Computed values

crystal; space group; lab value; method; result
Y2InGa3O9; P63cm; -; r2SCAN; "density 5.95 g/cm^3; formation energy ΔEcp relative to the most competing phases 66 meV/atom; E_coh 5.61 eV per atom"
Hf₈Ga₆ZnN₈S₂Br₄; No. 147; -; r2SCAN+rVV10; "density 7.91 g/cm^3; E_coh 5.71 eV per atom; total DOS at the Fermi energy 0.12 per eV per atom"
Ti₂CH₂; No. 156; -; optB86b-vdW; "density 4.49 g/cm^3; formation energy ΔEcp relative to the most competing phases 146 meV/atom; total DOS at the Fermi energy 0.20 per eV per atom"
BaAlN (barium aluminum nitride); No. 129; -; vdW-DF3-opt2; "density 4.61 g/cm^3; formation energy ΔEcp relative to the most competing phases 396 meV/atom; total DOS at the Fermi energy 0.39 per eV per atom"
Nb₂Ti₂PbBa₂KO₁₂; No. 115; -; r2SCAN; "density 6.40 g/cm^3; formation energy ΔEcp relative to the most competing phases 28 meV/atom; E_coh 6.15 eV per atom; total DOS at the Fermi energy 0.20 per eV per atom"
Mg₄NiO₅ (magnesium nickel oxide); No. 139; -; r2SCAN+U; "density 4.22 g/cm^3; formation energy ΔEcp relative to the most competing phases 9 meV/atom"
PbMgSe2; R-3m; -; r2SCAN+rVV10; "density 6.57 g/cm^3; E_coh 3.61 eV per atom"
YGeSbTe4; Pnma; -; r2SCAN; "density 5.53 g/cm^3; formation energy ΔEcp relative to the most competing phases 57 meV/atom; E_coh 3.42 eV per atom"
Mo₇WHf₈Li₁₆O₄₈; No. 1; -; r2SCAN+U; "density 5.81 g/cm^3; formation energy ΔEcp relative to the most competing phases 43 meV/atom"
LaIr₂CdBi₂ intermetallic; No. 115; -; PBEsol; "density 11.99 g/cm^3; formation energy ΔEcp relative to the most competing phases 207 meV/atom; total DOS at the Fermi energy 0.73 per eV per atom"
Gd2O3; Pnma; Gd2O3 (cubic, Ia-3): density 7.41 g/cm³; r2SCAN; "density 8.90 g/cm^3; formation energy ΔEcp relative to the most competing phases 103 meV/atom; E_coh 6.93 eV per atom"
Al₅CN₄; No. 160; -; r2SCAN; "density 3.13 g/cm^3; formation energy ΔEcp relative to the most competing phases 171 meV/atom; E_coh 5.65 eV per atom; total DOS at the Fermi energy 0.09 per eV per atom"
LaY₂Pt₃Sb₃ (lanthanum yttrium platinum antimonide); No. 156; -; r2SCAN; "density 9.43 g/cm^3; formation energy ΔEcp relative to the most competing phases 17 meV/atom; E_coh 5.43 eV per atom"
CrRu₅B₁₂ (chromium ruthenium boride); No. 187; -; r2SCAN; "density 7.27 g/cm^3; formation energy ΔEcp relative to the most competing phases 32 meV/atom; E_coh 6.36 eV per atom; total DOS at the Fermi energy 0.22 per eV per atom"
Ga11Ti2V11O48; P1; -; r2SCAN; "density 5.17 g/cm^3; formation energy ΔEcp relative to the most competing phases 40 meV/atom"
YAgO2; P21/c; -; r2SCAN; "density 6.55 g/cm^3; formation energy ΔEcp relative to the most competing phases 78 meV/atom; E_coh 5.57 eV per atom"